DFT (PBEsol) gives the Al$_{4}$PAs$_{2}$Sb(1 0 0) surface (space group #121) (14.4 Å thick film) a calculated minimum direct energy gap of 0.459 eV.
r2SCAN meta-GGA gives a neutral Zr vacancy in Zr2PtNi3Si4 (space group P-4m2) (40-atom cell) a DOS within ~0.4 eV of E$_{F}$ of 0.420 states/eV per atom.